Simulation summary

compound & symmetry & method & rigidity modulus [GPa] & Young's modulus (Y) [GPa] \\
\hline
monoclinic Hg$_2$Zn$_2$Se$_3$S & #7 & r²SCAN+rVV10 & 20 & 55 \\
TlGaI4 & P21/c & r²SCAN+rVV10 & 5 & 13 \\
MnCu3Sb2 & P4mm & r2SCAN & 29 & 79 \\
triclinic Bi$_3$B$_4$Br$_5$ & #1 & r²SCAN+rVV10 & 6 & 17 \\
orthorhombic NaPtGa$_2$ & #63 & r²SCAN+rVV10 & 24 & 64 \\
orthorhombic AgGaTe$_2$ & #33 & r²SCAN+rVV10 & 17 & 47 \\
orthorhombic Ni$_3$Ga$_2$Al & #19 & r2SCAN & 76 & 199 \\
tetragonal CuOsO$_4$ & #109 & r2SCAN & 54 & 147 \\
ZrMoO4 & I41/amd & r²SCAN+U & 141 & 360 \\
trigonal InNbMoO$_7$ & #147 & r²SCAN+rVV10 & 25 & 66 \\
triclinic PbAl$_2$O$_4$ & #1 & r2SCAN & 36 & 90 \\
SnWO4 & Pnna & r²SCAN+rVV10 & 40 & 105 \\